Simulation summary

DD-PBE0 on HSE06 geometries run on monoclinic ZrO2 in P21/c, complex formed by a Ti-on-Zr substitution and a C-on-O substitution (Ti_Zr–C_O), charge +1, spin 1/2, on the O site with 3 Zr at a mean 2.09 Å, about C1 symmetry, nucleus: Zr with 6 O at 2.04 to 2.28 Å and 1 C at 2.39 Å, 2.39 Å from the atom with the most spin (remark: not checked against measurements; this charge is never the stable one; the sign means little, as η is near 1) finished: ⁹¹Zr quadrupole coupling constant CQ = -25.1 MHz
DFT-r2SCAN run on amorphous In-Zn-O with In:Zn = 1:2, In atom (bonded to 6 O; 2.70 Å from the defect) at interstitial H (charge -1; as a hydroxyl; nearest metals Zn at 2.4 Å, Zn at 2.4 Å, In at 2.6 Å, In at 2.7 Å and Zn at 2.7 Å) (remark: not checked against measurements; a learned potential made the glass; it may ionize in a larger cell; metals trap two of the electrons, and in HSE06 such forms are almost never as stable as charge +1; includes a lasting rearrangement of the glass; without the cell's charged background, about 0.2 eV higher per unit of positive charge; with the core hole its sign may differ) finished: initial-state ΔBE(In 1s) vs. the In mean in the defect-free film = -0.52 eV, initial-state indium 1s core-electron binding energy minus that of the same atom without the defect = -0.32 eV
PBEsol on r2SCAN geometries run on rearranged form of amorphous Al2O3 with F, one impact of a neutral 50 eV Ar atom, incident along the normal, aimed at a point 0.1 Å from the highest atom, which is F, on a line that passes 0.07 Å from F 1.3 Å above the top and 0.98 Å from Al at the top, slab at 0 K, at the moment of the greatest force on the projectile (remark: not checked against measurements; one trajectory, not a mean; a learned potential made the glass) finished: P.E. w.r.t. the resting slab and a non-interacting projectile = 18.49 eV
transition-state theory on r2SCAN+rVV10 run on SiN:H (Si-rich, amorphous, H content 13 at.%, model Si52N56H16), reaction Si-N + HCl → Si-Cl + H-N of one molecule with one Si-N bond, for one typical Si–N bond of length 1.75 Å, Si bound to 1 H and 3 N, departing N bound to 3 Si, Si–N–Si angles of 108° and 133° to this bond (remark: not checked against measurements; the glass is a bond-switching model; may be several orders of magnitude too high; the highest of 2 saddles; no tunnelling or back reaction) finished: log₁₀ k (k in s⁻¹, from the reactant complex, 25 °C) = 2.6, log₁₀ k_eff (effective rate per bond in s⁻¹, equilibrium with 1 bar gas, 25 °C) = -25.8
transition-state theory with Eckart tunneling on ωB97M-V//ωB97X-D3(BJ) run on protolytic elimination of HCl from WCl2F3 + HF to form WClF4 in the gas phase (remark: this method missed its lab check on rates; overstated, as the saddle lies below the reactants; strong spin-orbit coupling is left out) finished: decadic logarithm of the fraction of reactive collisions in the infinite-pressure limit at 100 °C = -1.8, decadic logarithm of the fraction of reactive collisions in the infinite-pressure limit at 200 °C = -2.4, decadic logarithm of the fraction of reactive collisions in the infinite-pressure limit at 300 °C = -2.7, decadic logarithm of the fraction of reactive collisions in the infinite-pressure limit at 400 °C = -3.0
r2SCAN+rVV10 run on 2-atom Pd cluster on bare distorted cubic TaN(100), most stable configuration found, no reaction with the surface (remark: this method missed its lab check; the slab's magnetism may be an artefact; a soft, vacancy-free slab, unlike the real crystal) finished: Eb/n relative to isolated adatoms (positive = attractive) = 0.18 eV, ΔE for detaching one adatom to infinite separation on the surface = 0.36 eV, Eb = (E_slab + n E_atom − E_cluster/slab)/n = 3.52 eV
DFT-HSE06 run on cubic La2O3 in Ia-3, interstitial K, with the pure elements as reservoirs (remark: a lower state may be missing; not checked against measurements) finished: midgap formation energy = 1.45 eV, most stable charge state with the Fermi level at midgap = 1 e, energy of formation for net charge +1 with the electron chemical potential at the VBM = -1.02 eV
RPBE on rescaled r2SCAN geometries run on CuBe in Pm-3m, cleavage on the (111) plane, with a stepped cut in a cell of 3.78 × 6.54 Å (remark: not checked against measurements) finished: relaxed W_sep (two-surface total, lowest-energy r2SCAN geometry found) = 3.71 J m-2
PBEsol on r2SCAN geometries run on cubic HfC (hafnium carbide) in Fm-3m, vacancy-assisted Ni migration, substitutional on the Hf site, paired with V_Hf (remark: not checked against measurements; a lower path may be missing; activation energies built on it missed their lab check) finished: 3D migration barrier = 5.24 eV, highest saddle-point energy for solute jumps, relative to the most stable solute–vacancy pair = 3.84 eV
r2SCAN on r2SCAN+rVV10 geometries run on amorphous GeO2, one He atom, at one cell's lowest site, centred 3.09 Å from the nearest atom of the undisturbed glass, closest contact He to O 3.08 Å (remark: not checked against measurements; a learned potential made the glass) finished: incorporation energy relative to the isolated gas species (negative if bound) = 0.00 eV
DD-r2SCAN run on w-AlN, native Al interstitial (Al_i), overall spin moment 1 μB when the defect charge is 0, 0 μB when it is -1, metastable arrangement when it is 0 (remark: such barriers missed their lab check, and real ones can be far lower) finished: classical electron capture barrier at charge 0 from the configuration coordinate diagram = 0.00 eV, nonradiative electron capture barrier in the Marcus approximation, charge state 0 before capture = 0.00 eV
DFT-r2SCAN run on amorphous In-Zn-O with In:Zn = 5:1, O atom (bonded to 3 In and 1 Zn; 3.65 Å from the defect) at an O vacancy (charge +2; the missing O was bonded to 3 In and 1 Zn; nearest metals Zn at 2.1 Å, In at 2.4 Å, In at 2.5 Å, In at 2.6 Å and In at 3.1 Å) (remark: not checked against measurements; a learned potential made the glass; without the cell's charged background, about 0.2 eV higher per unit of positive charge; with the core hole its sign may differ) finished: initial-state ΔBE(O 1s) vs. the O mean in the defect-free film = -0.27 eV, initial-state oxygen 1s core-electron binding energy minus that of the same atom without the defect = 0.07 eV
optB88-vdW//rev-vdW-DF2 run on adsorbed CCHCH2CHC on Pt(111) (remark: the same calculation in rev-vdW-DF2 missed its lab check) finished: E_form using CH4 gas and H2 gas as references = 4.58 eV
ωB97M-V//ωB97X-D3(BJ) run on gas-phase ligand-exchange reaction TiH3I + SiH4 → TiH4 + SiH3I finished: transmission coefficient κ (Eckart tunneling, highest TS, 100 °C) = 1, transmission coefficient κ (Eckart tunneling, highest TS, 200 °C) = 1, transmission coefficient κ (Eckart tunneling, highest TS, 300 °C) = 1, transmission coefficient κ (Eckart tunneling, highest TS, 400 °C) = 1
DFT-r2SCAN run on Mo in Im-3m, Ru-Ru pair (Ru on Mo's site), 108-site supercell (remark: this method missed its lab check on indium's pairs in Cu and Ag) finished: binding energy of the lowest-energy configuration found (positive = attractive) = 0.117 eV
ωB97M-V//ωB97X-D3(BJ) run on gas-phase dissociation TeH(NEt2) → TeH + NEt2 (remark: not checked against measurements) finished: bond dissociation energy D_0 = 1.58 eV